Compound & Case & Functional & Remark & Isotropic ²⁷Al hyperfine coupling a [MHz] & Axial ²⁷Al hyperfine coupling b (A∥ = a + 2b) [MHz] \\
\hline
AlN & Be(Al)–Ti(Al) complex, charge -1, spin 1/2, about Cs symmetry, nucleus: Al with 4 N at 1.88 to 1.90 Å, 2.94 Å from the atom with the most spin, mean of 2 alike & PBEsol on HSE06 geometries & the isotropic part lacks core polarization & 17.5 & 0.47 \\
α-Al2O3 & C(O)–La(Al) complex, charge -1, spin 1/2, about C1 symmetry, nucleus: Al with 5 O at 1.84 to 2.07 Å and 1 C at 1.91 Å, 1.91 Å from the atom with the most spin & r2SCAN on HSE06 geometries & the isotropic part lacks core polarization & -43.3 & 2.33 \\